First-principles data

According to DD-PBE0 on HSE06 geometries, a complex of a Si dopant on a Ga site and an As vacancy (Si(Ga)–V(As)) in zinc-blende AsGa [F-43m] (charge +1, spin 1/2, about Cs symmetry, nucleus: As with 1 Si at 2.39 Å and 3 Ga at 2.49 Å, 2.39 Å from the atom with the most spin) (remark: this charge is never the stable one) has a quadrupole coupling eQVzz/h of ⁷⁵As of 56.5 MHz and a net spin on the atom (in its Voronoi cell) of 0.045 electrons.